Computed values

Task: estimate the r²SCAN result for Bi2MgPdO6 (P21/c).
Answer: splitting of the top two valence bands 0.00 eV

Task: estimate the r²SCAN result for Ba3Sr2In2 (R-3m).
Answer: Ba 5p PDOS per atom integrated over occupied states 6.0, occupied Ba 5p band centre relative to EF -14.45 eV, In 5s PDOS per atom integrated over occupied states 1.6, occupied In 5s band centre relative to EF -4.79 eV, In 5p PDOS per atom integrated over occupied states 3.7 and occupied In 5p band centre relative to EF -0.70 eV